Computed values

Crystal	Case	Method	Remark	Result
Ta at the coincidence interface of Rh(111) with bcc Ta(110)	one solute atom per 0.75 nm², matched at 6:5 surface cells, rotated by 19.5°, Ta strained by -0.4% and -2.4%	r2SCAN	not checked against measurements; an idealized interface, with no sites tried inside the Ta	segregation energy at the most stable site, relative to a substitutional site in bulk Rh (negative = favorable segregation) 0.07 eV
Ta segregated at the Σ3 (111)[1-10] symmetric tilt grain boundary in fcc Rh	substituting for Rh 2.2 Å from the boundary plane, one solute atom per 0.75 nm²	r2SCAN	this method missed its lab check	segregation energy relative to a substitutional site in bulk Rh (negative = favorable segregation) -0.08 eV